{"formula": "LiTaO2", "sg": "P6_3/mmc", "case": "(11-20) surface plane, 4.3 Å film", "xc": "TASK", "E_vac − E_VBM [eV]": 2.9}
{"formula": "Y8AuGe5", "sg": "I-4", "xc": "HISS", "mean density of states in a window of roughly ±0.4 eV centred on EF [states/eV per atom]": 0.374}
{"formula": "Zr2V3Ir", "sg": "P6_3/mmc", "case": "neutral Zr vacancy, 36-atom cell, from the pure elements", "xc": "GGA-PBEsol", "energy of formation [eV]": 4.9}
{"formula": "BaMgGe", "sg": "P2_13", "xc": "HSE06 hybrid DFT", "calculated largest energy gap near the Fermi level [eV]": 0.823, "calculated occupied-unoccupied gap [eV]": 0.823}
{"formula": "Al6BAs7", "sg": "R3m", "case": "neutral B vacancy, 56-atom cell", "xc": "r2SCAN meta-GGA", "total spin magnetic moment of the cell [μB]": 1, "maximum atom-resolved spin moment [μB]": 0.101}
{"formula": "Fe9CoPt2", "sg": "P4/mmm", "case": "Ru substituting for Fe (site 1 of 4), 1 in 18", "xc": "GGA-PBEsol", "mean density of states in a window of roughly ±0.4 eV centred on EF [states/eV per atom]": 0.950, "degree of spin polarisation around EF [%]": -30.71, "total spin magnetic moment of the cell [μB]": 50.86, "maximum atom-resolved spin moment [μB]": 2.840}
{"formula": "ZrBi", "sg": "P4/nmm", "case": "(001) surface plane, 12.6 Å film", "xc": "GGA-PBEsol", "workfunction [eV]": 4.5}
{"formula": "rutile GeO2", "sg": "P4_2/mnm", "case": "Mo incorporated on the Ge sublattice, 1 in 8", "xc": "HSE06 hybrid DFT", "substitution energy [eV]": 0.0}
{"formula": "TiGeO4", "sg": "Cm", "case": "neutral O vacancy (site 7 of 8), 36-atom cell, from the pure elements", "xc": "SevenNet-0 (machine-learned potential)", "energy of formation [eV]": 3.6}
{"formula": "Ti5WGe2Si2", "sg": "Cmmm", "case": "(010) surface, 4.4 Å film", "xc": "r2SCAN meta-GGA", "mean density of states in a window of roughly ±0.2 eV centred on EF [states/eV per atom]": 0.631}
{"formula": "ScHf5C6", "sg": "C2/m", "case": "(010) surface plane, 9.8 Å film", "xc": "HSE06 hybrid DFT", "remark": "doubtful: it includes the strain energy of another functional's geometry", "surface energy σ [J m-2]": 3.7}
{"formula": "Ta2Si", "sg": "I4/mcm", "case": "In incorporated on the Si sublattice, 25% In", "xc": "OFR2", "mean density of states in a window of roughly ±0.4 eV centred on EF [states/eV per atom]": 0.579}